First-principles data

formula; case; functional; remark; result
wurtzite AlN with Mg on 6.25% of the cation sites and Mo on 2.08% of the cation sites; stress-free, one quasi-random Al44Mg3MoN48 cell, uniform polarization reversal through the layered hexagonal structure; DFT-r2SCAN; not checked against measurements; "polarization switching barrier 187.9 meV per formula unit; ΔE(reversed − initial), same dopant site occupancy -5.0 meV per formula unit; ½ΔP on switching, c-axis component 131.8 μC/cm²"
gaseous Ni(CO)2(PMe3); name: dicarbonyl(trimethylphosphine)nickel; binary-encounter-Bethe (BEB) theory on Hartree-Fock orbitals with an ωB97M-V threshold; "not checked against measurements; its ionization threshold is unsure"; "Maxwell-averaged electron ionisation rate coefficient ⟨σv⟩ at Te = 2 eV 5.8e-16 m³/s; Maxwell-averaged electron ionisation rate coefficient ⟨σv⟩ at Te = 3 eV 3.6e-15 m³/s"